Calculated properties

According to r2SCAN+rVV10, rhombohedral Ga1 Hg1 Sb1 Te1 in R3m, no. 160 has a reflectance at a wavelength of 450 nm of 37 %, a reflectance at a wavelength of 550 nm of 39 %, a reflectance at a wavelength of 633 nm of 42 % and a reflectance at a wavelength of 650 nm of 43 %. According to r2SCAN meta-GGA, Zr4RhIr2 in R-3m has a reflectance at a wavelength of 450 nm of 41 %, a reflectance at a wavelength of 550 nm of 45 %, a reflectance at a wavelength of 633 nm of 52 % and a reflectance at a wavelength of 650 nm of 53 %. According to r2SCAN meta-GGA, Sc3MgIr4 in R-3m has a reflectance at a wavelength of 450 nm of 36 %, a reflectance at a wavelength of 550 nm of 55 %, a reflectance at a wavelength of 633 nm of 62 % and a reflectance at a wavelength of 650 nm of 63 %. At the r2SCAN+rVV10 level, MgInBi in F-43m shows a reflectance at a wavelength of 450 nm of 78 %, a reflectance at a wavelength of 550 nm of 81 %, a reflectance at a wavelength of 633 nm of 80 % and a reflectance at a wavelength of 650 nm of 80 %. At the r2SCAN meta-GGA level, Ce3InC in Pm-3m shows a reflectance at a wavelength of 450 nm of 41 %, a reflectance at a wavelength of 550 nm of 49 %, a reflectance at a wavelength of 633 nm of 51 % and a reflectance at a wavelength of 650 nm of 52 %. According to r2SCAN meta-GGA, monoclinic Pd3 Pt1 Zn1 in C2/c, no. 15 has a reflectance at a wavelength of 450 nm of 60 %, a reflectance at a wavelength of 550 nm of 64 %, a reflectance at a wavelength of 633 nm of 67 % and a reflectance at a wavelength of 650 nm of 68 %. At the r2SCAN meta-GGA level, Sc2Cu2Ag in P4/mbm shows a reflectance at a wavelength of 450 nm of 51 %, a reflectance at a wavelength of 550 nm of 41 %, a reflectance at a wavelength of 633 nm of 57 % and a reflectance at a wavelength of 650 nm of 60 %. According to r2SCAN+rVV10, hexagonal Ag3 Ba1 Te3 in P63/m, no. 176 has a reflectance at a wavelength of 450 nm of 29 %, a reflectance at a wavelength of 550 nm of 22 %, a reflectance at a wavelength of 633 nm of 15 % and a reflectance at a wavelength of 650 nm of 14 %. At the r2SCAN meta-GGA level, orthorhombic Nb12 Sn3 Ta1 in Pmmm, no. 47 shows a reflectance at a wavelength of 450 nm of 55 %, a reflectance at a wavelength of 550 nm of 57 %, a reflectance at a wavelength of 633 nm of 60 % and a reflectance at a wavelength of 650 nm of 61 %. At the r2SCAN meta-GGA level, tetragonal Ag1 Cu2 Se4 Si1 in I-42m, no. 121 shows a reflectance at a wavelength of 450 nm of 25 %, a reflectance at a wavelength of 550 nm of 18 %, a reflectance at a wavelength of 633 nm of 13 % and a reflectance at a wavelength of 650 nm of 12 %. According to r2SCAN meta-GGA, hexagonal Al1 Lu3 Ni8 in P63/mmc, no. 194 has a reflectance at a wavelength of 450 nm of 54 %, a reflectance at a wavelength of 550 nm of 60 %, a reflectance at a wavelength of 633 nm of 61 % and a reflectance at a wavelength of 650 nm of 61 %. At the r2SCAN meta-GGA level, Mg8In3Bi2 in Cmmm shows a reflectance at a wavelength of 450 nm of 65 %, a reflectance at a wavelength of 550 nm of 62 %, a reflectance at a wavelength of 633 nm of 59 % and a reflectance at a wavelength of 650 nm of 59 %.